DFT results

crystal, space group, theory, remark, mixing energy relative to In4Se3 and In4S3 in the Pnnm structure [meV per atom]
In16Se5S7, No. 6, GGA-PBEsol, doubtful: it includes the strain energy of another functional's geometry, 4.254